Simulation summary

compound & space group & case & method & remark & result \\
\hline
N$_{2}$_ad → 2 N_ad on Mo(110) with a preadsorbed Si layer of 16.9 atoms nm⁻² & - & periodic surface cell of 1.12 square nanometres & RPBE//rev-vdW-DF2 & the barrier may be too high, as the path starts above the reactants' lowest state; a lower path, on which other bonds change too, may exist & forward activation barrier from the adsorbed reactant 2.03 eV; E$_{TS}$ − E(separately adsorbed products) 2.89 eV; transition-state energy referenced to the vapor-phase reactant 2.09 eV \\
IGZO (InGaZnO$_{4}$) & P2/m, #10 & F–F defect pair (F$_\text{O}$–F$_\text{i}$), Ga and Zn ordered in rows, charge +2, spin 1, on the O site with 2 Ga and 2 Zn at a mean 1.99 Å, about C1 symmetry, nucleus: F with 1 Ga at 1.84 Å, part of the defect, 5.86 Å from the atom with the most spin & HSE06 & the defect's images may have set the spin's place; in a test radical the isotropic part was over 25% off the all-electron value & isotropic ¹⁹F hyperfine coupling constant -0.59 MHz; ¹⁹F dipolar hyperfine coupling T (A∥ = A$_{iso}$ + 2T) -0.68 MHz \\
tungsten (W) & Im-3m, #229 & free-standing 0.86 nm diameter [111] nanowire, 10-atom repeat unit & r2SCAN & - & broken-bond fraction of the ideal bulk-truncated structure (bulk bonds ≤ 3.3 Å) 31 %; ratio of undercoordinated to total atoms N$_{uc}$/N$_{tot}$ for the ideal bulk truncation 80 % \\
W_4 cluster adsorbed on the α-cristobalite SiO$_{2}$(101) surface at a coverage of 4.9 single silanols/nm² & - & unreacted with the surface & PBEsol & the same calculation in r2SCAN+rVV10 missed its lab check; may include a change of the surface itself; rests on an intact structure that is metastable against reacting with the surface & energy of the heaped or upright form less the flat-lying form 0.32 eV \\
polar orthorhombic (Pca21) HfO$_{2}$ & - & (101) film, -1% epitaxial strain & r2SCAN+rVV10 & - & mean q$_{B}$(Hf) 2.73 e; mean q$_{B}$(O) -1.36 e \\
copper (Cu) & Fm-3m, #225 & F-H pair (F on Cu's site and interstitial H), 108-atom host supercell & PBEsol on rescaled r2SCAN geometries & not checked against measurements & maximum binding energy among the configurations examined (attraction positive) 0.241 eV \\
amorphous mixed oxide of indium, gallium and zinc in the atomic proportions 1:1:2 & - & O atom (bonded to 1 In, 1 Ga and 2 Zn at 1.87 to 2.17 Å), pristine, quenched model 4 & r2SCAN & such values missed their lab check; a learned potential made the glass & oxygen-17 quadrupolar coupling C_Q 2.38 MHz; electric-field-gradient (EFG) asymmetry η 0.41 \\
β-Si3N4 & P63/m & Al on Si's site next to C on N's site, charge +1, spin 1/2, on the N site with 3 Si at a mean 1.73 Å, about C1 symmetry, nucleus: Al with 3 N at 1.78 to 1.79 Å and 1 C at 2.26 Å, part of the defect, 2.26 Å from the atom with the most spin & r2SCAN on HSE06 geometries & the isotropic part lacks core polarization & isotropic component of the aluminum-27 hyperfine interaction 11.3 MHz; b(²⁷Al) = (A$_{∥}$ − A$_{iso}$)/2 9.10 MHz \\